Computed values

1. Zr$_3$Ni$_4$Ge$_2$Si$_2$ (Immm, No. 71): PET-OMat-S (machine-learned potential) bulk modulus 154 GPa